Calculated properties

We ran r2SCAN on A15 PtTa₃ and found that its longitudinal sound velocity vl (polycrystalline) is 4.650 km/s, its polycrystalline shear wave velocity is 2.458 km/s and its elastic-constant Debye temperature TD is 316.5 K.

When Ni₂CoFe in P-3m1 is calculated with PBEsol, the longitudinal sound velocity vl (polycrystalline) is 6.097 km/s, the polycrystalline shear wave velocity is 3.185 km/s and the elastic-constant Debye temperature TD is 483.3 K.

When Co₂Ir₃Ru₂ in C2/m is calculated with PBEsol, the longitudinal sound velocity vl (polycrystalline) is 5.884 km/s, the polycrystalline shear wave velocity is 3.451 km/s and the elastic-constant Debye temperature TD is 486.2 K.

In the lab, Au (Fm-3m) shows a longitudinal speed of sound of 3281 m/s (fcc, 293 K), a transverse speed of sound of 1200 m/s (293 K, hard drawn) and a Debye temperature of 170 K (3-layer polytype, calorimetric, Debye curve fitted where Cm = half of 3R). When Au is calculated with EAM (force field), the longitudinal sound velocity vl (polycrystalline) is 3.196 km/s, the polycrystalline shear wave velocity is 1.283 km/s and the elastic-constant Debye temperature TD is 165.4 K.

When ordered ZrMoSi₀.₅Ge₀.₅ in P2₁/m is calculated with PBEsol, the longitudinal sound velocity vl (polycrystalline) is 6.412 km/s, the polycrystalline shear wave velocity is 3.592 km/s and the elastic-constant Debye temperature TD is 464.9 K.

When ordered In₀.₁Ga₀.₁Al₀.₈As₀.₈Sb₀.₂ in C2 is calculated with PET-OMAD-S (machine-learned potential), the longitudinal sound velocity vl (polycrystalline) is 4.968 km/s, the polycrystalline shear wave velocity is 2.753 km/s and the elastic-constant Debye temperature TD is 314.4 K.

When ordered In₀.₂Ga₀.₄Al₀.₄P₀.₆Sb₀.₄ in C2 is calculated with SevenNet-0+D3(BJ) (machine-learned potential), the longitudinal sound velocity vl (polycrystalline) is 4.545 km/s, the polycrystalline shear wave velocity is 2.174 km/s and the elastic-constant Debye temperature TD is 251.6 K.

Measurements on TaKO3 (Pm-3m) find a Debye temperature of 311 K (single crystal). We ran LDA on TaKO₃ in Pm-3m and found that its longitudinal sound velocity vl (polycrystalline) is 7.526 km/s, its polycrystalline shear wave velocity is 4.388 km/s and its elastic-constant Debye temperature TD is 627.7 K.

When Ru₆MnV₅ in Cmmm is calculated with PBEsol (remark: not the ground state), the longitudinal sound velocity vl (polycrystalline) is 6.376 km/s, the polycrystalline shear wave velocity is 3.142 km/s and the elastic-constant Debye temperature TD is 445.4 K.

We ran PBEsol on Ga₂AlCu₃Te₆ in P31m and found that its longitudinal sound velocity vl (polycrystalline) is 3.676 km/s, its polycrystalline shear wave velocity is 1.759 km/s and its elastic-constant Debye temperature TD is 196.4 K.

When TiCrMnAl in F-43m is calculated with MACE-MPA-0 (machine-learned potential), the longitudinal sound velocity vl (polycrystalline) is 6.527 km/s, the polycrystalline shear wave velocity is 3.891 km/s and the elastic-constant Debye temperature TD is 538.0 K.

When cubic inverse perovskite Ca₃GeO is calculated with PBEsol, the longitudinal sound velocity vl (polycrystalline) is 6.287 km/s, the polycrystalline shear wave velocity is 3.958 km/s and the elastic-constant Debye temperature TD is 474.2 K.

We ran PBEsol on FeLa₃C₃ in Cmcm and found that its longitudinal sound velocity vl (polycrystalline) is 4.322 km/s, its polycrystalline shear wave velocity is 1.841 km/s and its elastic-constant Debye temperature TD is 237.4 K.

We ran PBEsol on AlRbSe₂ in C2/c and found that its longitudinal sound velocity vl (polycrystalline) is 2.661 km/s, its polycrystalline shear wave velocity is 1.464 km/s and its elastic-constant Debye temperature TD is 154.7 K.

We ran PBEsol on ordered Hf₀.₂₅Zr₁.₇₅O in Cm and found that its longitudinal sound velocity vl (polycrystalline) is 6.233 km/s, its polycrystalline shear wave velocity is 3.606 km/s and its elastic-constant Debye temperature TD is 479.2 K.

We ran HISS on PbIrNb in F-43m and found that its longitudinal sound velocity vl (polycrystalline) is 4.623 km/s, its polycrystalline shear wave velocity is 2.310 km/s and its elastic-constant Debye temperature TD is 283.3 K.